Computed values

1. monoclinic hafnium oxide (P21/c), oxygen vacancy paired with barium substituting for hafnium (V_O–Ba_Hf): HSE06 (remark: the host may rearrange around Ba_Hf–v_O(+2); a lower state of Ba_Hf–v_O(+2) may be missing; the host may rearrange around Ba_Hf(0)) binding energy of the complex (positive if bound) for Ba_Hf^{0} + V_O^{+2} → (Ba_Hf–V_O)^{+2} 1.68 eV